formula & system & method & remark & thermochemical threshold energy at 0 K [eV] \\
\hline
gas-phase ion-pair formation e⁻ + Mg(NEt2)(OH) → Mg(OH)⁻ + NEt2⁺ (rearranged) + e⁻ & - & CCSD(T)//ωB97X-D3(BJ) & not checked against measurements & 7.05 \\
gas-phase dissociative electron attachment e⁻ + PCl$_2$(hmds) → PCl$_2$ + hmds⁻ & hmds: bis(trimethylsilyl)amido & ωB97M-V//ωB97X-D3(BJ) & not checked against measurements & 1.11 \\